La₃CoAl₃Si₂, film, in (101̄0) orientation,, around 12 Å in thickness, indices relative to the ordered structure's axes, outermost La exchanged for Lu by HSE06 => E_vac − E_F 3.54 eV
Y₂CuAs₂ [P6₃/mmc], (112̄0) slab, t_film = 6.1 Å by PET-MAD-S 1.6 (machine-learned potential) => surface energy 1.34 J/m^2
RhPdGa [I4mm], Au substituting for Pd, 1 in 9 by PBEsol => substitutional energy 0.49 eV
Sb₃AsS₆, point defect Se_{S} (site 4 of 6) in a sheet, site fraction 1/18 by r2SCAN (remark: doubtful: it relaxed to a cell whose proportions differ from the given one's by over 8%) => substitutional energy 0.11 eV
Ni₅Ge [Cmmm], (010) slab, t_film = 15.5 Å by r2SCAN (remark: doubtful) => E_vac − E_F 4.90 eV
CsCuBi₂S₄ [Cmcm] by r2SCAN => cell length a 4.081 Å, lattice parameter b 14.21 Å, cell length c 14.45 Å
YCoSi [P4/nmm], (100) slab, t_film = 7.8 Å by BEEF-vdW (remark: doubtful: it includes the strain energy of another functional's geometry) => surface energy 1.65 J/m^2
Ru₂Co₂CuAl₅ [P4/mmm] by PBEsol => G_Hill 107.6 GPa, Hill-averaged Young's modulus 270.3 GPa, second-order elastic constant C11 296.6 GPa, second-order elastic constant C12 126.5 GPa, second-order elastic constant C13 128.4 GPa, second-order elastic constant C33 303.6 GPa
Sr3Ga2O6 [I4/mmm], (101) surface, 11.3 Å film by PBEsol => electron affinity (EA) 3.42 eV
RbBiF₆ [R3̄] by TM (remark: doubtful: it includes the strain energy of another functional's geometry) => formation energy per atom -2.29 eV atom⁻¹
Fr₃MnO₄ [Imm2], point defect Cl_{O} (6-fold site), site fraction 1/16 by r2SCAN => average nearest-neighbor distance at the doped site 2.599 Å, change in average atomic volume 5.720 %
NbW₄S₈Se₂ [Cm], neutral point defect W_{Se} (site 1 of 2), pure-element reservoirs, 30-atom supercell by PET-OMAD-S (machine-learned potential) (remark: doubtful: it includes the strain energy of another functional's geometry) => ΔE_f 5.73 eV
Ti₃GaO [Cmcm], (110) slab, t_film = 11.8 Å by r2SCAN => surface energy 2.15 J/m^2
orthorhombic perovskite BaHfS₃, (001) slab, t_film = 6.9 Å by HSE06 (remark: doubtful: the cells may differ in a second way, such as a distortion that only some of them made, so their differences needn't come from the stated change) => electron affinity (EA) 3.87 eV
KSnH [P2₁/m], (010) slab, t_film = 6.9 Å by PBEsol => calculated band gap E_g 1.18 eV
AgNi2AsO6 [R3] by MS1 => largest on-site spin moment 1.675 Bohr magnetons